Calculated properties

a mean-field microkinetic model on RPBE//rev-vdW-DF2 (worse than guessing on published processes) run on thermal ALD of TiSi2 on Si/Ti-terminated C54-TiSi2(131) (axes a < b < c) from TiI4, then SiH4, doses: 10 Pa for 2 s then 100 Pa for 10 s, with 5 s purges (remark: this model missed its lab check; some by-products' volatility is assumed; saturation is unsure, as dense layers rebuild the surface; no growth of TiSi2; that may be false, as this functional puts deposition too far uphill) finished: net Si deposition per ALD cycle at 100 °C = 0.00 atoms/nm², net Ti deposition per ALD cycle at 100 °C = 0.00 atoms/nm², net Si deposition per ALD cycle at 200 °C = 0.0053 atoms/nm², net Ti deposition per ALD cycle at 200 °C = 0.00 atoms/nm²